Task: estimate the r2SCAN+rVV10 result for C2/c ZnSiO3(110) on P2/c ZnWO4(010).
Answer: interfacial work of separation 0.75 J/m2, d_min (film–substrate) 1.89 angstrom and interface dipole Δ 0.67 eV

Q: What does r²SCAN give for YC2 on c-BN(110)?
A: The energy per unit interface area is 2.41 J/m2.

Q: What does a dielectric-dependent hybrid+SOC give for the AgNbO₃/K₀.₅Ag₀.₅TaO₃ heterojunction on a (001) K₀.₅Ag₀.₅TaO₃ substrate?
A: The Ev(AgNbO₃) - Ev(K₀.₅Ag₀.₅TaO₃) is 0.561 eV, the theoretical band gap Eg of AgNbO₃ is 2.267 eV and the theoretical band gap Eg of K₀.₅Ag₀.₅TaO₃ is 3.584 eV.

Q: What does r2SCAN with hybrid band edges give for Sc₀.₇Hf₀.₃O₁.₆₅/Si (remark: a learned potential made the glass; this method failed its lab check)?
A: The Ec(Sc₀.₇Hf₀.₃O₁.₆₅) - Ec(Si) is 1.392 eV and the Ev(Si) - Ev(Sc₀.₇Hf₀.₃O₁.₆₅) is 3.458 eV.

Q: What does r²SCAN give for a largely disordered Tl₃Hf/ZrO₂ gate stack (remark: a learned potential made the glass; this method failed its lab check)?
A: The eWF is 3.778 eV.

Task: estimate the r2SCAN+rVV10 with HSE06 band edges result for monolayer PdS₂ in contact with Rh(111) (remark: the sheet didn't stay whole; this method failed a lab check: a barrier's change between two contacts, against spectra).
Answer: n-type barrier height 0.745 eV and p-type barrier height 1.492 eV

Q: What does r2SCAN+rVV10 give for CoGa(110) grown on Pd₃Sn(110)?
A: The interfacial work of separation is 3.24 J/m2, the d_min (film–substrate) is 2.60 angstrom and the V_CPD is 0.70 eV.

Task: estimate the r2SCAN+rVV10 with HSE06 band edges result for Fd-3m Si(100) on I41/a CaWO4(001).
Answer: Ev(Si) - Ev(CaWO₄) 5.01 eV and Ec(Si) - Ec(CaWO₄) 0.54 eV